First-principles data

formula, system, theory, remark, ¹⁷O NMR quadrupolar coupling parameter C_Q [MHz], quadrupole asymmetry parameter η
amorphous InGaZnO₄, "O atom (neighbours Ga at 1.96 Å (which has 6 O), In at 2.10 Å (6 O), In at 2.14 Å (5 O); 2.59 Å from the defect) at interstitial H (charge -1; as H on metal; nearest metals In at 1.8 Å, In at 1.8 Å, Ga at 2.7 Å, Ga at 3.1 Å and In at 3.2 Å)", HSE06 on r2SCAN geometries, such values missed their lab check; a learned potential made the glass; usually not the lowest form at this charge, 5.36, 0.32